{"formula": "CH3CCHC(C)O* dissociation to CH3CCHCC* + O* at the (321) surface of molybdenum", "xc": "harmonic transition-state theory on RPBE//rev-vdW-DF2", "log10(k1/s⁻¹), forward step, T = 200 °C": 7.4, "log10(k1/s⁻¹), forward step, T = 300 °C": 8.4, "log10(k1/s⁻¹), forward step, T = 400 °C": 9.2, "log10 of the site-normalized backward rate constant in s⁻¹ at unit coverages, 300 °C": -6.4}